crystal, symmetry, system, method, remark, dilatation normal to the fault plane [Å]
Al, Fm3̄m, "intrinsic stacking fault (ISF) on (111), stretched by 3% perpendicular to the plane, with the work term for that constant stress included", r2SCAN meta-GGA, rough, 0.06